Calculated properties

- Al2O3 in Pna21: r2SCAN Fröhlich α (holes) 8.88
- Zn5Te4Se in P3m1: r²SCAN+rVV10 F_vib including zero-point energy at 200 K -7 meV per atom
- Pt2CrNb in No. 123: r²SCAN+SOC Cr orbital moment for magnetization along the c axis 0.008 Bohr magnetons, orbital moment of Nb for a-axis magnetisation -0.010 Bohr magnetons
- fergusonite lanthanum niobate in No. 15, chlorine dopant on an oxygen site, Wyckoff position 8f (0.24, 0.47, 0.18), at the chemical potential limit most favorable to the defect: r²SCAN with HSE06 band edges (remark: further charges may be stable) defect formation energy at the valence band maximum (q = +1) -1.99 eV
- Ba2CoSbO6 in C2/m: r²SCAN+U avg. Bader charge (Ba) 1.62 e, avg. Bader charge (Co) 1.60 e, avg. Bader charge (Sb) 2.97 e, avg. Bader charge (O) -1.30 e
- PdBa2F6 in No. 64: r²SCAN+SOC (remark: The holes are so heavy that they may hop rather than move in bands, which the calculation assumes) Seebeck coefficient along b at zero doping and T = 900 K -14 μV/K, Seebeck tensor component Scc at 900 K without doping -95 μV/K
- Au5Pt4 in No. 139: r2SCAN principal EFG component Vzz at the Pt site 1.18 ×10²¹ V/m², η of the EFG at Pt 0.55
- CuS2O7 in No. 2, at a temperature of 300 K: r2SCAN percentage of the inverse lifetime of heat-carrying phonons due to four-phonon collisions 11, tunnelling contribution as a percentage of thermal conductivity 13
- Bi(0001)/C(0001) (graphite structure) interface: r²SCAN+rVV10 (remark: this method failed its lab check) ideal work of separation (W_sep) 0.28 J m-2, work of adhesion (capped at twice the metal surface energy) 0.28 J m-2; vs measured: Bi on C (graphite): work of adhesion 0.095 J/m² (liquid metal, contact angle)
- Al2AuMg3Y3 in No. 189: r2SCAN principal EFG component Vzz at the Au site 2.42 ×10²¹ V/m², η of the EFG at Au 0.00, magnitude of CQ(Au) 32.0 MHz, highest zero-field quadrupole resonance frequency of the Au nuclei 16.0 MHz
- AlCo9V2 in No. 123: r²SCAN+SOC magnetocrystalline anisotropy energy per unit volume 0.22 MJ/m³, anisotropy energy E_ani 0.017 meV per magnetic atom, anisotropy field Ba 0.80 T, magnetic hardness parameter 0.75, upper bound on (BH)_max 99 kJ/m³
- Au2Lu in No. 139: r2SCAN principal EFG component Vzz at the Au site -13.6 ×10²¹ V/m², η of the EFG at Au 0.00